With r2SCAN, we obtain for barium bismuth scandium oxide (Ba₂BiScO₆) (Fm3̄m) a magnetic moment of 0.0 μB per atom. With r2SCAN, we obtain for rubidium calcium mercury fluoride (Rb₂CaHgF₆) (P3̄m1) a magnetic moment of 0.0 μB per atom. With HSE06, we obtain for wurtzite ZnSe a calculated band gap of 2.5 eV. In the lab, it shows a band gap of 2.83 eV (wurtzite). Calculations on Zr₅H₆S₄ (I4/mmm) with r2SCAN yield a calculated band gap of 0.0 eV. Calculations on intermetallic HfCoRu₂Al₂ (P3̄m1) with r²SCAN, from the Fermi surface yield a mean plasma frequency of 3.94 eV. With optB86b-vdW, we obtain for sodium lithium beryllium telluride (NaLi₅BeTe₄) (C2/c) a formation energy of -0.8 eV per atom. With r2SCAN, we obtain for NbZrSrBaO₆ (P3) a volume of 14 Å³ per atom. Calculations on Al₁₀Pd₃₉IrLa₆Ca₄ (Pmm2) with r2SCAN yield a density of 9.27 g/cm³, an energy above competing phases of 23 meV/atom, a cohesive energy of 4.74 eV/atom and a states at Fermi level of 0.27 per eV per atom. With PBEsol, we obtain for NaNd2Co2Si2 (I4/mmm) a density of 5.42 g/cm³, an energy above competing phases of 31 meV/atom and a states at Fermi level of 0.76 per eV per atom. Calculations on B2 CoAl (Pm-3m) with r2SCAN yield a formation energy of -0.5 eV per atom. In experiments on CoAl (Pm-3m), the formation enthalpy is -108 kJ/mol. With HSE06, we obtain for yttrium beryllium aluminum oxide (Y₂BeAl₂O₇) (P4̄2₁m) a calculated band gap of 5.9 eV. Calculations on cesium cadmium arsenide (CsCdAs) (P6₃/mmc) with r²SCAN+rVV10 yield a magnetic moment of 0.0 μB per atom.